crystal  space group  system  method  result
Th3Pt3Sb4  P3m1  -  r²SCAN+rVV10  net magnetization 0.00 Bohr magnetons per atom
CsAsTeO6  P312  -  r²SCAN  net magnetization 0.00 Bohr magnetons per atom
CrCaB2O5  P-1  -  r²SCAN+U+rVV10  ρ_calc 3.16 g cm⁻³; energy relative to competing phases 85 meV per atom
yttrium copper selenide YCuSe2  C2/m  -  HSE06  formation enthalpy -1.46 eV/atom
copper palladium telluride CuPd2Te2  Cmcm  non-spin-polarized  r²SCAN  incompressibility 104 GPa
zirconium tantalum tungsten carbide Zr2Ta2WC5  P63/mmc  -  r²SCAN  formation enthalpy -0.71 eV/atom
Mn4AsCl5  C2/m  -  r²SCAN+U+rVV10  formation enthalpy -1.25 eV/atom
VMnO3F3  R3  -  r²SCAN+U  formation enthalpy -2.36 eV/atom
sodium zinc sulfide Na2ZnS2  Ibam  -  PBE  incompressibility 32 GPa
CrB-type PtNd  -  -  PBE  incompressibility 93 GPa
TlCs2IO6  Fm-3m  -  r²SCAN+rVV10  cell volume per atom 15.5 Å³/atom
lutetium mercury carbide Lu3HgC  Pm-3m  -  r²SCAN  max. atomic moment 0.12 μ_B; saturation magnetization 0.08 T; magnitude of the spin polarisation P at the Fermi energy 58 %; min(E_non-FM) − EFM 25 meV per magnetic atom